Task: estimate the r2SCAN meta-GGA result for YbO(OH) (space group P21/m).
Answer: max. atomic-sphere spin moment m_s 0.93 Bohr magnetons